DFT results

We ran r2SCAN+D3(BJ)-ATM on a (110)-oriented surface of ordered Mg0.2Zn0.8Sc (P4/mmm) (t_film = 9.3 Å) and found that its work function is 3.74 eV.

When neutral Se_{Hg} in HgZn2Se2Te (P3m1) (24-atom supercell) is calculated with DFT (PBEsol), the calculated widest gap near the Fermi level is 0.398 eV and the calculated gap between filled and empty levels is 0.398 eV.

When a (0001)-oriented surface of Fe3As (P63/mmc) (t_film = 10.5 Å) is calculated with HSE03, the work function is 4.40 eV.

We ran DFT (PBEsol) on a (010)-oriented surface of Li2UTe3 (C2/m) (t_film = 6.4 Å) and found that its surface energy is 0.89 J/m².

When Ag2CdSnTe3Se (Cm) is calculated with hybrid DFT (HSE06), the calculated band gap is 0.60 eV.

We ran DFT (r2SCAN) on WAs4 (C2/c) and found that its volume is 19.8 Å³ per atom.

When Cl_{O} (site 1 of 6) in CdHg2SeO6 (P-1) (1 out of 24) is calculated with mBEEF, the net spin moment of the cell is 1 μB and the largest spin moment on one atom is 0.209 μB.

When neutral V_{Al} in BaLaAl2Ge2 (P-3m1) (54-atom supercell) is calculated with HISS (remark: doubtful: the cells may differ in a second way, such as a distortion that only some of them made, so their differences needn't come from the stated change), the density of states within about 0.4 eV of the Fermi level is 0.350 states/eV per atom.

We ran hybrid DFT (HSE06) on a (100)-oriented surface of Y2Mo2Ge2C (C2/m) (t_film = 4.6 Å) and found that its work function is 3.51 eV.

When As substituting for Se in stannite Cu2CdSnSe4 (I-42m) (1 in 16) is calculated with PET-MAD-S 1.6+D3(BJ) (machine-learned potential), the substitution energy is 1.07 eV.

When the (101) surface of Ca5Ag (P4/mmm) (11.0 Å film) is calculated with DFT (PBEsol), the density of states within about 0.2 eV of the Fermi level is 1.299 states/eV per atom.

We ran r2SCAN+rVV10 on a (010)-oriented surface of TiTe (Pnma) (t_film = 11.0 Å) (remark: doubtful: it includes the strain energy of another functional's geometry) and found that its surface energy is 1.07 J/m².

When a (10-11)-oriented surface of Pt4Cu (R-3m) (t_film = 4.7 Å) is calculated with DFT (r2SCAN) (remark: doubtful: the cells may differ in a second way, such as a distortion that only some of them made, so their differences needn't come from the stated change), the surface energy is 1.90 J/m².

When SiC2N4 (Pn-3m) is calculated with DFT (r2SCAN), the volume is 20.9 Å³ per atom.

When MoWNi6Ga4 (I4/mmm) is calculated with DFT (PBEsol), the volume is 12.1 Å³ per atom.

When a (010)-oriented surface of Mn2B (Fddd) (t_film = 5.3 Å) is calculated with r2SCAN+rVV10 (remark: doubtful), the work function is 3.96 eV.